Calculated properties

Sc31TiAg32 (space group Im-3m); DFT (r2SCAN) (remark: the magnetic order is undecided); magnetization M: 0.04 μB/atom
hexagonal U2Al (space group P6/mmm); DFT (r2SCAN) (remark: the magnetic order is undecided); magnetization M: 0.00 μB/atom
rhombohedral Bi4Te3S3 (space group R3m); r²SCAN+rVV10; magnetization M: 0.00 μB/atom
rhombohedral Na2Cd3Cl8 (space group R-3m); r²SCAN+rVV10; magnetization M: 0.00 μB/atom
orthorhombic La2InSb (space group Cmcm); DFT (r2SCAN); magnetization M: 0.00 μB/atom
cubic PaOs3 (space group Pm-3m); r²SCAN+rVV10; magnetization M: 0.00 μB/atom
triclinic Sr3Al3N5 (space group P-1); hybrid DFT (HSE06); magnetization M: 0.00 μB/atom
triclinic Y16TiMo15O48 (space group P-1); DFT (r2SCAN); magnetization M: 0.03 μB/atom